Computed values

## OSiO adsorbed on Ir(211)
r2SCAN+rVV10//rev-vdW-DF2 results
remark: the same calculation in rev-vdW-DF2 missed its lab check
formation energy (against H2O(g), SiH4(g) and H2(g)): -3.07 eV

## Ta(110) with 0.8 Cl/nm² on the terrace, etch step *TaCl4 + *Cl → TaCl5(g) (the Ta is an adatom, and takes Cl from the terrace), 1.23 nm^2 surface supercell
RPBE//r2SCAN+rVV10 results
remark: not checked against measurements; its electronic state is in doubt
desorption energy of the gaseous product (from its lowest adsorbed form found): 2.51 eV

## thermal ALD of NiAl on Al/Ni-terminated NiAl(110) from Ni(CH2CHCH2)Cp, then AlCl3, then H2, doses: 10 Pa for 2 s then 100 Pa for 10 s then 100 Pa for 10 s, with 5 s purges
a mean-field microkinetic model on optB88-vdW//rev-vdW-DF2 (worse than guessing on published processes) results
remark: this model missed its lab check; the model has no sink for the precursor's carbon, so any that stays limits growth; no growth of NiAl, with solid C favoured; that may be false, as this functional puts deposition too far uphill
net Al growth per cycle (100 °C): 0.00 atoms/nm²
net Ni growth per cycle (100 °C): 0.00 atoms/nm²

## two H atoms trapped in an O vacancy in low-density amorphous InGaZnO4 (ρ = 5.53 g/cm³), no. of sampled sites that can trap electrons: 8, Fermi level position: CBM
HISS results
remark: a learned potential made the glass; not checked against measurements
share of sites whose stable charge is +2: 50 %
share of sites whose stable charge is 0: 50 %